GGA-PBEsol predicts that neutral antisite N on the Mo sublattice in hexagonal HfMoN2 in P-6m2 (32 atoms/cell) has an electronic density of states near the Fermi level (within about 0.4 eV) of 0.390 states/eV per atom.

LAK predicts that neutral antisite Zr on the Hf sublattice in cubic Hf3ZrC4 in Pm-3m (64 atoms/cell) (remark: doubtful: the k-mesh, or the interpolation on it, may be too coarse) has an electronic density of states near the Fermi level (within about 0.4 eV) of 0.097 states/eV per atom.

GGA-PBEsol predicts that orthorhombic Ta7GeCo4 in Immm (pair in the close arrangement) (remark: doubtful: the average over energy may be far from the value at the Fermi level itself, and can even change the other way) has an electronic density of states near the Fermi level (within about 0.4 eV) of 0.884 states/eV per atom.

MS-PBEl gives tetragonal Y2Pt3AuGa4 in P-4m2 an electronic density of states near the Fermi level (within about 0.4 eV) of 0.508 states/eV per atom.

PBEsol+SOC predicts that substitutional Sb on the Zn site in rhombohedral ZnGeH6 in R-3 (1 of 4 replaced) has an electronic density of states near the Fermi level (within about 0.4 eV) of 0.126 states/eV per atom.

r2SCAN meta-GGA predicts that substitutional Pt on the Co site (site 2 of 2) in monoclinic Co6Hf2ZrSi6 in C2/m (1 of 12 replaced) has an electronic density of states near the Fermi level (within about 0.4 eV) of 0.488 states/eV per atom.

optB88-vdW gives neutral antisite Mo on the Ti sublattice (site 1 of 2) in orthorhombic Ti2WMoS8 in Pmm2 (24 atoms/cell) an electronic density of states near the Fermi level (within about 0.4 eV) of 0.521 states/eV per atom.

HSE06 hybrid DFT predicts that perovskite LiEuH3 has an electronic density of states near the Fermi level (within about 0.4 eV) of 0.002 states/eV per atom and a highest spin moment of any atom of 6.869 μ_B.

GGA-PBEsol gives a neutral Fe vacancy defect (next to 4 Fe, 6 Ni and 2 Pd) in orthorhombic Fe6PdNi5 in Cmmm (36 atoms/cell) an electronic density of states near the Fermi level (within about 0.4 eV) of 0.865 states/eV per atom, a spin polarization near the Fermi level of -36.01 % and a highest spin moment of any atom of 2.767 μ_B.

GGA-PBEsol predicts that substitutional Mn on the Ti site (site 1 of 3) in trigonal Ti3NbAl2N2 in P3m1 (1 of 12 replaced) has an electronic density of states near the Fermi level (within about 0.4 eV) of 0.461 states/eV per atom, a spin polarization near the Fermi level of 4.06 % and a highest spin moment of any atom of 2.164 μ_B.

HSEsol predicts that substitutional Cd on the Ga site in rock-salt GaTe in Fm-3m (1 of 16 replaced) has an electronic density of states near the Fermi level (within about 0.4 eV) of 0.323 states/eV per atom.

GGA-PBEsol predicts that orthorhombic TiAg4Al in Cmmm has an electronic density of states near the Fermi level (within about 0.4 eV) of 0.443 states/eV per atom.

MS-B86bl predicts that Nb substituting for W in Hf2W2C3Si in P63/mmc (8.33% Nb) has an electronic density of states near the Fermi level (within about 0.4 eV) of 0.342 states/eV per atom.

HSE06 hybrid DFT gives tetragonal TaMnIrRh in I-4m2 an electronic density of states near the Fermi level (within about 0.4 eV) of 0.420 states/eV per atom and a highest spin moment of any atom of 4.169 μ_B.

r2SCAN meta-GGA predicts that a neutral Sn vacancy (next to 3 Cu) in Sr3CuSn3 in P-1 (28-atom cell) has an electronic density of states near the Fermi level (within about 0.4 eV) of 0.300 states/eV per atom.

SOGGA predicts that a neutral Rh vacancy defect in tetragonal ZrRh2Cu in P4/mmm (32 atoms/cell) (remark: doubtful) has an electronic density of states near the Fermi level (within about 0.4 eV) of 0.759 states/eV per atom.

MS0 gives Nb3Si5C8 in P3m1 an electronic density of states near the Fermi level (within about 0.4 eV) of 0.317 states/eV per atom.

HSE06 hybrid DFT predicts that triclinic V9Zn2Si16 in P1 (pair in the close arrangement) has an electronic density of states near the Fermi level (within about 0.4 eV) of 0.328 states/eV per atom.

HSE12s gives neutral interstitial Pd in triclinic SrPd2Bi2 in P-1 (30 atoms/cell) an electronic density of states near the Fermi level (within about 0.4 eV) of 0.380 states/eV per atom.

GGA-PBEsol predicts that substitutional Ge on the As site (site 3 of 3) in orthorhombic Ba2Au3CuAs4 in C222 (1 of 12 replaced) has an electronic density of states near the Fermi level (within about 0.4 eV) of 0.357 states/eV per atom.

GGA-PBEsol predicts that substitutional Al on the Cu site in orthorhombic SrCuO2 (1 of 8 replaced) has an electronic density of states near the Fermi level (within about 0.4 eV) of 0.222 states/eV per atom.

GGA-PBEsol predicts that Ag substituting for Mg (4-fold site) in Mg9Si5 in P63/m (1 in 18) has an electronic density of states near the Fermi level (within about 0.4 eV) of 0.216 states/eV per atom.

r²SCAN+SOC predicts that monoclinic Y2Cu3Ga2 in C2/m has an electronic density of states near the Fermi level (within about 0.4 eV) of 0.486 states/eV per atom.

GAM gives La3RhIn3Sn2 in P31m an electronic density of states near the Fermi level (within about 0.4 eV) of 0.650 states/eV per atom.

vdW-DF2 gives substitutional Lu on the Y site (next to 1 Sc, 8 Y and 4 Zn) in tetragonal Y2ScZn in P4mm (1 of 16 replaced) an electronic density of states near the Fermi level (within about 0.4 eV) of 1.329 states/eV per atom.

HSE06 hybrid DFT predicts that monoclinic Hf10PtSb5 in C2 has an electronic density of states near the Fermi level (within about 0.4 eV) of 0.463 states/eV per atom.

HSE06 hybrid DFT gives orthorhombic Ti2Ir2SiGe in Pmn21 an electronic density of states near the Fermi level (within about 0.4 eV) of 0.502 states/eV per atom and a mixing energy relative to TiIrSi and TiIrGe in the Pnma structure of 2.683 meV atom⁻¹.

WC predicts that a neutral Rh vacancy defect in cubic spinel CuRh2O4 (28 atoms/cell) has an electronic density of states near the Fermi level (within about 0.4 eV) of 0.834 states/eV per atom, a spin polarization near the Fermi level of -3.11 %, a total spin moment m_s of the cell of 0.897 μ_B and a highest spin moment of any atom of 0.102 μ_B.

HSE12 gives monoclinic W2Co3Pt4 in C2/m an electronic density of states near the Fermi level (within about 0.4 eV) of 0.317 states/eV per atom, a spin polarization near the Fermi level of 11.64 % and a highest spin moment of any atom of 2.404 μ_B.

HISS gives a neutral Pd vacancy defect (14-fold site) in rhombohedral Sc2Pd3Sn2 in R3m (28 atoms/cell) an electronic density of states near the Fermi level (within about 0.4 eV) of 0.437 states/eV per atom.

GGA-PBEsol gives S substituting for O in Y2AuP2O in C2/m (1 in 6) an electronic density of states near the Fermi level (within about 0.4 eV) of 0.115 states/eV per atom.

mBEEF predicts that rhombohedral Ba4Ag2Ga in R-3m has an electronic density of states near the Fermi level (within about 0.4 eV) of 0.757 states/eV per atom.